Within HISS, V substituting for Fe in LiLa2FeO6 (R-3) (1 in 4) (remark: not the ground state) is found to have a calculated largest energy gap near the Fermi level of 2.861 eV, a calculated energy of the lowest unoccupied state relative to the highest occupied state of 2.861 eV, a total spin moment per cell of 9 μB and a maximum local spin moment of 2.852 μB.